First-principles data

We ran MS0 on Nb substituting for Ti in HfTi2B4 [Immm] (1 in 10) (remark: doubtful: it includes the strain energy of another functional's geometry) and found that its energy of substitution is 0.06 eV.
When a neutral Ca vacancy defect (next to 10 Ag and 8 Zn) in Ca₂Ag₅Zn₅ [Pmmm] (cell size N_atoms = 24) is calculated with r²SCAN+rVV10, the density of states within about 0.4 eV of the Fermi energy is 0.392 states/eV per atom.
When the (100) surface of Ti3In [I4/mmm] (4.0 Å film) is calculated with r2SCAN, the density of states within about 0.2 eV of the Fermi energy is 1.321 states/eV per atom.
When CuHgInTe3 [Cm] is calculated with r2SCAN, the lattice parameter a is 14.89 Å, the lattice parameter b is 4.483 Å, the c-axis length is 6.355 Å, the density is 6.594 g cm⁻³, the average nearest-neighbor distance ⟨dNN⟩ is 2.658 Å and the interaxial angle β in the conventional cell is 115.3 degrees.
When a neutral Pt-on-Cu antisite defect in Pt₃Cu₂ [R-3m] (35-atom simulation cell, Cu-rich chemical potentials) is calculated with PET-MAD-S 1.6 (machine-learned potential), the defect formation energy is 0.51 eV.
We ran r2SCAN on In₃Al₂P₃Sb₂(010) [Cm] (slab thickness = 8.4 Å) and found that its specific surface energy is 0.60 J m-2.
We ran PBEsol on Cd replacing vanadium in NbVO₅ [Pnma] (sublattice concentration 1/4) and found that its net μ_spin per cell is 3 μB and its largest single-site spin moment (m_max) is 0.941 μB.
When the (100) surface of Sc2Zn2Al [P4/mbm] (13.4 Å film) is calculated with PBEsol, the electron work function is 3.34 eV.
When Cu2HfSe3 [P21/m] is calculated with rVV10, the computed direct band gap is 0.385 eV.
When a neutral Pd vacancy defect (next to 2 Al, 2 Hf and 8 Pd) in HfPd₆Al [P4/mmm] (32-atom supercell, referenced to the pure elements) is calculated with optPBE-vdW (remark: doubtful: it includes the strain energy of another functional's geometry), the defect formation energy is 1.54 eV.
When Pd₂TeSe₆(11-20) [P-31m] (slab thickness = 13.4 Å) is calculated with r2SCAN, the specific surface energy is 0.25 J m-2.
When neutral interstitial P in Ag₈P [I4/mmm] (27-atom simulation cell, Ag-rich chemical potentials) is calculated with HSE06 (remark: doubtful: it includes the strain energy of another functional's geometry), the defect formation energy is -0.04 eV.
When a 2D form of In₂SeS [Imm2] (2L) is calculated with r²SCAN+D3(BJ), the cleavage energy Ecl is 0.26 J m-2.
We ran r²SCAN+D4 on BaSe₃(001) [Cmcm] (slab thickness = 11.7 Å) and found that its electron affinity χ is 3.86 eV.
We ran PBEsol+D3(BJ) on a neutral B vacancy in wurtzite BP [P63mc] (36-atom cell, B-rich) (remark: doubtful: it includes the strain energy of another functional's geometry) and found that its defect formation energy is 3.95 eV.
When PbSn₂Te₃(100) [Immm] (slab thickness = 4.5 Å) is calculated with r2SCAN, the computed bandgap is 1.01 eV.
We ran SevenNet-0 (machine-learned potential) on Ga₃AlAs₃Sb(11-20) [R3m] (slab thickness = 6.1 Å) and found that its specific surface energy is 0.48 J m-2.
We ran PBEsol on MnNiF₆(11-20) [R-3] (slab thickness = 4.9 Å) and found that its specific surface energy is 0.87 J m-2.
When CeCoGeH [P4/nmm] is calculated with PET-OMat-S (machine-learned potential), the ΔEf is -0.63 eV atom⁻¹.
When Sn replacing Ge in yavapaiite-type SrGeP₂O₈ [C2/m] (sublattice concentration 1/4) is calculated with r2SCAN, the lattice parameter a is 7.923 Å, the lattice parameter b is 5.131 Å, the c-axis length is 7.400 Å, the ⟨d⟩ from the doped site to its 6 NNs is 2.024 Å and the volume change per atom is 2.423 %.
We ran HSE06 on LaNi₄Si₂(101) [I4/mcm] (slab thickness = 10.3 Å) and found that its computed bandgap is 0.00 eV.
When the (100) surface of Ti4Al [Imma] (6.6 Å film) is calculated with HSE06, the electron work function is 4.34 eV.
We ran HSE06 on Pd₇Cu [Fm-3m] (remark: doubtful) and found that its density of states within about 0.4 eV of the Fermi energy is 0.980 states/eV per atom.
We ran LDA on Ga₅Al₃As₂Sb₆ [Pm] and found that its computed occupied-unoccupied gap is 0.015 eV.
When a neutral Pd-on-P antisite defect in BaPdP [P2₁3] (24-atom supercell, referenced to the pure elements) is calculated with PBEsol, the defect formation energy is 2.10 eV.
When Cu replacing Ta (site 1 of 2) in 6R-TaSe₂ (sublattice concentration 1/8) is calculated with rVV10, the energy of substitution is 2.36 eV.
When Si replacing As (next to 1 B) in In₃B₂P₂As₃ [Cm] (sublattice concentration 1/9) is calculated with PBEsol (remark: doubtful: it relaxed to a cell whose proportions differ from the given one's by over 8%), the energy of substitution is 0.60 eV.
When the (001) surface of PbTe2 [Pnnm] (9.5 Å film) is calculated with PET-OMat-S (machine-learned potential), the specific surface energy is 0.18 J m-2.
We ran vdW-DF3-opt1 on VTaC2 [P4mm] and found that its density of states within about 0.4 eV of the Fermi energy is 0.473 states/eV per atom.
We ran WC on Ti₂CuAl₄(11-20) [R3m] (slab thickness = 4.2 Å) (remark: doubtful: it includes the strain energy of another functional's geometry) and found that its specific surface energy is 1.59 J m-2.
We ran r2SCAN on BaPdSe2 [Cmcm] and found that its density is 5.798 g cm⁻³, its average nearest-neighbor distance ⟨dNN⟩ is 2.688 Å, its lattice parameter a is 7.137 Å, its lattice parameter b is 11.12 Å, its c-axis length is 5.802 Å and its mean separation ⟨d⟩ between selenium and its 2 closest neighbors is 2.491 Å.
When Zr replacing vanadium (next to 8 Ni and 4 V) in V₃Ni₅ [Pbam] (sublattice concentration 1/12) is calculated with PBEsol, the density of states within about 0.4 eV of the Fermi energy is 1.073 states/eV per atom.